DFT (r2SCAN) gives Cs2TeBr3Cl3 (space group #8) a mean distance d_avg of the 12 nearest atoms from the Cs site of 3.836 Å.